WTaGe2Si2, (100)-cut slab, ≈8-Å-thick layer with the outermost Ge substituted by Pt, indices in the ordered crystal's lattice basis | PBE | mean distance to the nearest neighbour 2.638 Å | height between the outermost atoms 7.078 Å | distance from a replaced site to the nearest atom of the rest of the film 2.708 Å